First-principles data

| Crystal | Symmetry | Case | Functional | Relaxed interlayer distance between layers 1 and 2 from the top [Å] | Relaxed interlayer distance between layers 2 and 3 from the top [Å] | Relaxed interlayer distance between layers 3 and 4 from the top [Å] |
|---|---|---|---|---|---|---|
| rhodium aluminide (RhAl) | No. 221 | freestanding 1.47 nm (110) film, 7 atomic layers | r2SCAN meta-GGA | 2.107 | 2.099 | 2.100 |